Calculated properties

Q: What does HSE give for Hf on Si's site near the interface of pseudomorphic Si0.75Ge0.25 on Si(001) (d = 2.0 Å into Si from interface 1, 4 bonded Si neighbours) (remark: one site in one model; shallow levels aren't counted)?
A: The stable charge from the valence band maximum to the conduction band minimum of Si0.75Ge0.25 is 0.00 e.

Q: What does DFT-LDA give for a bilayer of PtSSe (S-Pt-Se from the bottom) on GaS sliding from AbbA BcA to AbbA CaB stacking (stacking order: bottom → top, anions: uppercase, in-plane lattices: strained to match) (remark: not checked against measurements)?
A: The peak interlayer shear stress (out of AbbA BcA stacking) is 569 MPa.

Task: estimate the HSE06 on r2SCAN geometries result for a Zn atom (bonded to 4 O; 3.75 Å from the defect) at interstitial H (charge -1; as a hydroxyl; nearest metals Zn at 2.3 Å, Zn at 2.3 Å, Zn at 2.4 Å, Zn at 2.4 Å and Zn at 2.5 Å) in amorphous Ga-Zn oxide (Ga:Zn = 1:5) (remark: such values missed their lab check; a learned potential made the glass; it may ionize in a larger cell; metals trap two of the electrons, and in HSE06 such forms are almost never as stable as charge +1; includes a lasting rearrangement of the glass; the sign means little, as η is near 1).
Answer: ⁶⁷Zn quadrupole coupling C_Q (eQV_zz/h) 9.0 MHz

Task: estimate the r²SCAN result for the Fe–Ge complex (FeGa–GeGa) in monoclinic gallium oxide (ground-state configuration in each charge state) (remark: the pair may not be bound; the supercell may bias an open shell's anisotropy; not checked against measurements).
Answer: formation energy shift per percent of tensile biaxial (001) strain, q = +2, at EF = EV 39 meV/% and slope of defect formation energy vs. tensile strain, uniaxial stress along [100], charge +2, Fermi level at the valence band edge 35 meV/%

Q: What does harmonic transition-state theory on RPBE//rev-vdW-DF2 give for the reaction Cu(P(CH3)3)(acac)* + H* → Cu(P(CH3)3)* + Hacac* on Al/Cu-terminated η2-CuAl(001) (axes b < c < a) (Hacac: acetylacetone (enol), acac: acetylacetonate) (remark: the path's real top is probably higher; only an estimate, as no saddle converged)?
A: The log10 of the forward rate constant in s⁻¹ at 200 °C, per site at unit coverages is -2.5, the log10 of the forward rate constant in s⁻¹ at 300 °C, per site at unit coverages is 0.2, the log10 of the forward rate constant in s⁻¹ at 400 °C, per site at unit coverages is 2.1 and the common logarithm of the rate constant of the back reaction in s⁻¹ per site, at 300 °C and unit coverages is -0.7.

Task: estimate the DD-PBE0 on HSE06 geometries result for the Mg–Ti complex (MgAl–TiAl) in wurtzite aluminum nitride (charge +1, spin 1/2, about Cs symmetry, nucleus: N with 4 Al at 1.89 to 1.90 Å, 2.9 Å from the atom with the most spin, mean of 2 alike).
Answer: isotropic hyperfine parameter A_iso of ¹⁴N 2.47 MHz, axial part b of the ¹⁴N hyperfine interaction (A∥ = a_iso + 2b) 3.26 MHz, ¹⁴N nuclear quadrupole coupling constant 0.39 MHz and Voronoi spin population of the atom 0.058 electrons

Task: estimate the harmonic transition-state theory on RPBE//rev-vdW-DF2 result for the reaction Al(CH3)2Cl* → Al(CH3)Cl* + CH3* on Al/Ir-terminated IrAl(110) precovered with 7.8 CH3 per nm² (supercell area of 1.02 nm²) (remark: the barrier may be too high, as the path starts above the reactants' lowest state; a structure isn't fully relaxed; may be too fast, as any rise to the separated fragments isn't counted; the reactant is unbound in this method, so this means little).
Answer: log10(kf/s⁻¹) at 200 °C -23.0, log10(kf/s⁻¹) at 300 °C -17.0 and log10(kf/s⁻¹) at 400 °C -12.8

Task: estimate the ωB97M-V/SMD//B3LYP-D4 result for the third intermediate in the aqueous cleavage of the Si-O bond of SiF3-OAl(OH)2(H2O) (a cluster model of a silicate of Al) by H3PO4 (3 further explicit waters, etchant at 1 mol/L, associative path; at this point: adduct).
Answer: Wiberg bond index of the Si–O bond to the leaving group 0.45, IAO-derived charge of the silicon center 1.95 e and IAO charge on the leaving O -0.84 e

Task: estimate the r²SCAN result for Mn replacing Si at the coherent interface between C54-TiSi2(001) and O-terminated α-quartz SiO2(0001) (substituting on the most open Si site, one solute atom per 0.59 nm², matched at 1:1 surface cells, rotated by 0.1°, SiO2 strained by -2.9% and -3.4%, with a the shortest axis and c the longest) (remark: not checked against measurements; an idealized interface, with no sites tried inside the SiO2).
Answer: solute binding energy relative to a substitutional site in bulk TiSi2, negative if bound -0.35 eV

Task: estimate the ωB97M-V/SMD//B3LYP-D4 result for In-N bond breaking by HF2⁻(aq) in InN modeled as an InCl2(H2O)-NHIn(OH)2(H2O) cluster (3 additional explicit waters, etchant concentration 1 mol L⁻¹, via initial coordination of the entering ligand to the metal, not the lowest route located) (remark: this method missed its lab check; the metal has fewer neighbors than in many solids, so may react far more easily than its film; the metal may hold too few waters; ωB97M-V's barriers on metals are below measured ones; forms with a further bridge, which can be much lower, were left out).
Answer: Gibbs free energy of activation ΔG‡ at 25 °C for the greatest climb from the reactants or any previously reached minimum 71.8 kJ/mol

Q: What does HSE give for the N–Ti complex (NC–TiSi) in 4H-silicon carbide (4H polytype, charge 0, spin 1/2, on the hexagonal site of C and the quasi-cubic site of Si, about Cs symmetry, nucleus: N with 3 Si at 1.83 Å and 1 Ti at 2.11 Å, part of the defect, 2.11 Å from the atom with the most spin)?
A: The isotropic hyperfine parameter A_iso of ¹⁴N is -2.08 MHz, the axial part b of the ¹⁴N hyperfine interaction (A∥ = a_iso + 2b) is 0.79 MHz, the ¹⁴N nuclear quadrupole coupling constant is -1.94 MHz, the electric field gradient asymmetry parameter is 0.02, the Voronoi spin population of the atom is 0.028 electrons and the s-projected spin magnetization within the atom's PAW sphere is -0.001 electrons.

Q: What does rev-vdW-DF2 give for Si3H8(ads) → SiH3SiH2SiH2(ads) + H(ads) on C54 TiSi2(111) (Si termination, C6H6 precoverage 1.7 nm⁻²) (supercell area of 1.82 nm²) (remark: this method missed its lab check on clean surfaces' barriers; the saddle is mainly another motion than the bond's breaking; the clean surface's cell may differ in width)?
A: The TS energy shift, covered minus clean surface, gas-referenced is -0.34 eV.

Task: estimate the G0W0@ωB97X-D3(BJ)//ωB97X-D3(BJ) result for gaseous GeCl2(NMe2) (name: dichloro(dimethylamido)germanium) (remark: not checked against measurements).
Answer: binding energy of occupied level 13, counted from the highest, with levels of like energy grouped 13.9 eV, binding energy of occupied level 14, counted from the highest, with levels of like energy grouped 14.5 eV, binding energy of occupied level 15, counted from the highest, with levels of like energy grouped 15.7 eV, binding energy of occupied level 16, counted from the highest, with levels of like energy grouped 15.9 eV, binding energy of occupied level 17, counted from the highest, with levels of like energy grouped 16.2 eV and binding energy of occupied level 18, counted from the highest, with levels of like energy grouped 17.6 eV

Task: estimate the optB88-vdW//rev-vdW-DF2 result for the dissociation of adsorbed CH3C(CH2)O into adsorbed CH3C(CH)O and H on W(110) (remark: not checked against measurements).
Answer: energy change of the surface reaction, each species adsorbed on its own -0.49 eV

Task: estimate the harmonic transition-state theory on optB88-vdW//rev-vdW-DF2 result for the reaction Ru(EtCp)(dmpd)* → Ru(cyclo[C(CHCH3)CHCHCHCH])(dmpd)* + H* on Ru(0001) precovered with 7.5 CO per nm² (1.59 nm² cell, dmpd: 2,4-dimethylpentadienyl) (remark: the same calculation in rev-vdW-DF2 missed its lab check on clean surfaces' barriers; any barrier to entering the layer is left out; may be too fast, as any rise to the separated fragments isn't counted).
Answer: log10 of the unblocked reaction probability per gas-surface encounter at 300 °C (no blocking by the layer) 0.0

Q: What does r²SCAN give for a Mn-on-Y substitution in cubic Y₂O₃ (Ia-3) (6-fold O-coordinated Y site, mean distance 2.28 Å, total magnetic moment 4 μB for q = 0 and 5 μB for q = -1) (remark: such energies were too low in their lab check)?
A: The vertical emission energy for recombination of a conduction band electron with the defect in charge state 0 is 0.70 eV and the vertical optical ionization energy, electron to the conduction band, initial charge state -1 is 3.77 eV.

Task: estimate the HSE result for interstitial H near the interface of SiO2 on the polar faces of 4H-SiC (model 3) (2.4 Å into the amorphous SiO2 from interface 2, the C face, (000-1), of 4H-SiC against SiO2, bonded to 1 O at charge +1, bonded to 1 O at charge -1) (remark: one site in one model; includes a wider rearrangement of the stack; its rebonding leaves an atom further out short of a bond; involves a charge that breaks a bond of the interface's own; the H stays a proton, with its electrons on the stack's own atoms; its depth differs with its charge; this method missed its lab check).
Answer: defect effective U parameter centered on charge state 0 0.90 eV

Task: estimate the r²SCAN result for rhodium interstitial in amorphous SrTiO3 (charge state +1, averaged over the lowest-energy site in each cell) (remark: a learned potential made the glass).
Answer: q_Bader(Rh) 0.50 e and total magnetic moment 0.0 Bohr magnetons

Task: estimate the r2SCAN ΔSCF on r2SCAN+rVV10 geometries result for an F atom (bonded to Si; F-Si 1.59 Å; one of 2 alike) of intact adsorbed SiF4 on hydroxyl-covered monoclinic HfO2(001) with a bridging OH density of 7.6 × 10¹⁴ cm⁻² (θ = 0.95 nm⁻²) (remark: its lab check passed, but had no case like this).
Answer: F 1s binding energy (referenced to the vacuum level of the adsorbate-free surface, calibrated to one measured line) 691.26 eV

Q: What does CCSD(T)//ωB97X-D3(BJ) give for the gas-phase dissociative electron attachment e⁻ + SiEt4 → SiEt3 + C2H5⁻ (remark: not checked against measurements)?
A: The thermochemical reaction threshold ΔE(0 K) is 4.01 eV.

Task: estimate the r²SCAN result for an unsupported (10-10) film with a thickness of 2.91 nm, made of Cu2Al3 (P-3m1) (25 atomic planes, top and bottom surfaces terminated by aluminum) (remark: this method missed its lab check on elements' work functions).
Answer: Φ 4.43 eV

Task: estimate the r²SCAN result for Co at the Al position (CoAl) in rhombohedral lanthanum aluminate (R-3c) (ground-state configuration in each charge state) (remark: rough, as the host's stress is far from linear; the supercell may bias an open shell's anisotropy; not checked against measurements).
Answer: formation energy shift per percent of tensile biaxial (001) strain, q = -1, at EF = EV -190 meV/% and slope of defect formation energy vs. tensile strain, uniaxial stress along [100], charge -1, Fermi level at the valence band edge -43 meV/%

Task: estimate the r2SCAN+rVV10 result for the reaction P-O + HBr → P-Br + H-O of one molecule with one P-O bond in phosphosilicate glass with one P to eight Si (modelled as Si32P4O74) (at one 1.54 Å bond picked as typical, with the attacked P bonded to 4 O, and the leaving O to 1 P and 1 Si at an angle of 157° to the bond, in the product) (remark: the glass is a bond-switching model).
Answer: Bader charge on the attacked P atom 3.34 e, Bader charge on the leaving O atom -1.45 e, partial charge (Bader) on the molecule's Br -0.35 e and transferred-H Bader charge 0.64 e

Task: estimate the DD-RSH-CAM result for Mn at the B position (MnB) in Al7BN8 (Cm) (alloy with ordered site occupancies).
Answer: nearest-neighbor Mn-N distance (charge state -1) 2.11 Å, manganese displacement from the lattice site in the -1 charge state 0.10 Å, nearest-neighbor Mn-N distance (charge state -3) 2.09 Å and manganese displacement from the lattice site in the -3 charge state 0.11 Å

Task: estimate the r²SCAN result for Y at the Σ11 (113)[1-10] symmetric tilt grain boundary in fcc Cu (substituting on the most open Cu site, one solute atom per 0.85 nm²) (remark: this method missed its lab check).
Answer: ΔE_seg (bulk Cu substitutional reference, negative = exothermic segregation) -0.63 eV

Q: What does ωB97X-D3(BJ) give for gaseous Nb(O)HEt2 (name: diethylhydridooxoniobium)?
A: The angle subtended at Nb by H and O is 108 deg.

Q: What does r2SCAN on HSE06 geometries give for the Al–vacancy complex (AlLa–VO) in hexagonal lanthanum oxide (charge +1, spin 1/2, on the O site with 6 La at a mean 2.73 Å, about Cs symmetry, nucleus: La with 7 O at 2.32 to 2.73 Å, 7.43 Å from the atom with the most spin, mean of 2 alike) (remark: the isotropic part lacks core polarization)?
A: The isotropic hyperfine constant a_iso of ¹³⁹La is 11.1 MHz and the anisotropic HF constant b of ¹³⁹La (defined by A∥ = a + 2b) is 0.19 MHz.

Task: estimate the DFT-LDA result for layered hexagonal (held flat) AlN with C on 4.17% of the anion sites and O on 4.17% of the anion sites (stress-free, Al48C2N44O2 cell) (remark: not checked against measurements).
Answer: energy difference from the wurtzite phase, E − E_wurtzite 168.4 meV per formula unit

Task: estimate the rev-vdW-DF2 result for an ordered monolayer of the thiol C10H5F17S (R-SH → RS* + ½ H2, R = 1H,1H,2H,2H-perfluorodecyl) on bare Ni(111) (3.21 molecules per nm², 1 per cell) (remark: this kind of calculation missed its lab check; such changes were mostly too negative).
Answer: overlayer-induced change in work function ΔW -0.05 eV

Q: What does r²SCAN give for an In atom (bonded to 6 O at 2.03 to 2.33 Å) in amorphous InGaO_x (In/Ga = 3/1) (defect-free, melt-quenched sample 8) (remark: such values missed their lab check, which had only other elements; a learned potential made the glass)?
A: The ¹¹⁵In NQCC (C_Q) is 184 MHz and the quadrupolar asymmetry parameter ηQ is 0.56.

Q: What does PBEsol on HSE06 geometries give for Zn at the Hf position (ZnHf) in zircon-type hafnium silicate (charge state -1, total spin 1/2, point group approx. Cs) (remark: this charge is never the stable one)?
A: The total spin population on the Hf atoms is -0.01 electrons, the total spin population on the O atoms is 1.01 electrons, the total spin population on the Si atoms is -0.01 electrons and the total spin population on the Zn atoms is 0.01 electrons.

Q: What does PBE0-D3(BJ)//ωB97X-D3(BJ) give for the pre-reactive complex of the abstraction ZrF4 + GeH3 → ZrF3 + GeH3F in the gas phase (calculated as a doublet) (remark: not checked against measurements)?
A: The relative enthalpy at 298 K (vs. separated reactants) is -13.6 kJ/mol.